When B_i in dysprosia in Ia-3, #206 is calculated with HSE, the nearest-neighbour distance d_NN of B (neighbour: O), charge -2 is 1.44 Å and the nearest-neighbour distance d_NN of B (neighbour: O), charge -3 is 1.50 Å.